Calculations on the complex formed by a hafnium-on-lanthanum substitution and a strontium-on-lanthanum substitution in hexagonal lanthana [P-3m1, #164] (charge +1, spin 1/2, about C1 symmetry, nucleus: La with 7 O at 2.34 to 2.77 Å, 2.67 Å from the atom with the most spin) with HSE06 (remark: a lower, rearranged state exists; the isotropic part lacks core polarization) yield a principal ¹³⁹La hyperfine value (smallest in size) of -10.9 MHz, a principal ¹³⁹La hyperfine value (middle in size) of -15.3 MHz and a principal ¹³⁹La hyperfine value (largest in size) of -15.7 MHz.